DFT results

Within ωB97X-D3(BJ), the gas-phase abstraction Rh(Me-amd)(CO)2 + Br → Rh(CH3NC(CH2)NCH3)(CO)2 + HBr (Me-amd: N,N'-dimethylacetamidinate) is found to have a Hirshfeld charge on the Rh in the first product of 0.22 e, a Br-H distance (new bond in the second product) of 1.42 Å, a Br-H Mayer bond order (new bond in the second product) of 0.99 and a Hirshfeld charge on the Br in the second product of -0.10 e.